DFT-r2SCAN run on Mg2PH (R-3m) finished: formation energy = -0.31 eV per atom
DFT-r2SCAN run on InGa4P4Sb (R3m) finished: formation energy = -0.38 eV per atom
BEEF-vdW run on rhombohedral Bi2CaS4 (R-3m) finished: formation energy = -0.95 eV per atom
DFT-HSE06 run on rhombohedral Zn2CsBO3Cl2 (R32) finished: formation energy = -1.98 eV per atom
PET-OMat-S (machine-learned potential) run on tetragonal Sn2Ir (P42/mnm) finished: formation energy = -0.21 eV per atom
DFT-PBEsol run on hexagonal Al2NiPtTi2 (P-6m2) finished: formation energy = -0.71 eV per atom
TM run on rhombohedral Zn2PdSr (R3m) (remark: doubtful: it includes the strain energy of another functional's geometry) finished: formation energy = -0.34 eV per atom
DFT-HSE06 run on RuNi3Ge2 (P4mm) (remark: doubtful: it includes the strain energy of another functional's geometry) finished: formation energy = -0.25 eV per atom
r²SCAN+D3(BJ) run on tetragonal Hf2GeN4 (I-42d) finished: formation energy = -1.25 eV per atom
r²SCAN+SOC run on In2GaNAs2 (P3m1) finished: formation energy = -0.18 eV per atom
DFT-PBEsol run on Ta5Al (Cmmm) finished: formation energy = -0.06 eV per atom
DFT-HSE06 run on ZrIrAuIn (F-43m) finished: formation energy = -0.53 eV per atom
DFT-r2SCAN run on In4AlN5 (I-4m2) finished: formation energy = -0.35 eV per atom
DFT (LDA) run on tetragonal Na3KO2 (P-4m2) (remark: doubtful: it includes the strain energy of another functional's geometry) finished: formation energy = -1.32 eV per atom
DFT-HSE06 run on orthorhombic GaIn2Ir3Fe3Ti3 (Imm2) finished: formation energy = -0.38 eV per atom
TPSS run on rhombohedral PdBaO3 (R-3) (remark: doubtful: it includes the strain energy of another functional's geometry) finished: formation energy = -1.31 eV per atom
BEEF-vdW run on orthorhombic AlAgSr2 (Amm2) finished: formation energy = -0.20 eV per atom
DFT-r2SCAN run on trigonal CuNiIr (P3m1) finished: formation energy = 0.07 eV per atom
DFT-r2SCAN run on trigonal PtSi4C4Sn (P3m1) finished: formation energy = -0.07 eV per atom
DFT-r2SCAN run on Ca3Al2Te6 (R3) finished: formation energy = -1.08 eV per atom
DFT-HSE06 run on cubic ZnAu2Ni (Fm-3m) finished: formation energy = -0.09 eV per atom
DFT-PBEsol run on cubic AlIrRuTi (F-43m) finished: formation energy = -0.98 eV per atom
DFT-r2SCAN run on rhombohedral PdCoSi4 (R-3m) finished: formation energy = -0.30 eV per atom
MACE-MPA-0 (machine-learned potential) run on cubic SnIrMnTi (F-43m) finished: formation energy = -0.38 eV per atom
DFT-PBEsol run on rhombohedral InScS2 (R3m) finished: formation energy = -1.35 eV per atom
PET-OMat-S (machine-learned potential) run on AgRhPt2Al4 (P4mm) finished: formation energy = -0.75 eV per atom
DFT-HSE06 run on tetragonal CrMgPb2O6 (I4/m) finished: formation energy = -1.37 eV per atom
MACE-MPA-0 (machine-learned potential) run on monoclinic HgNi4Sb (C2/m) finished: formation energy = 0.09 eV per atom
PET-OMat-S (machine-learned potential) run on trigonal Mg2SrPAs (P3m1) finished: formation energy = -0.96 eV per atom
RPA@r²SCAN run on rhombohedral Li4NaNBr2 (R-3m) finished: formation energy = -1.17 eV per atom
DFT-PBEsol run on triclinic Zn4Mg4Se3S5 (P1) finished: formation energy = -1.05 eV per atom
DFT-HSE06 run on Pd7Ga (Fm-3m) finished: formation energy = -0.33 eV per atom